First-principles data

With MS-PBEl, we obtain for the point defect Ga(Ge) (6-fold site) in Ni3Ge2 (P2/c) (1 of 12 replaced) a density of states within about 0.4 eV of the Fermi level of 0.491 states/eV per atom.
Calculations on the point defect Va(Pd)^{×} in PdF5 (C2/c) (Pd-rich limit, 36-atom supercell) with DFT (r2SCAN) (remark: doubtful: it includes the strain energy of another functional's geometry) yield a formation energy of 6.77 eV.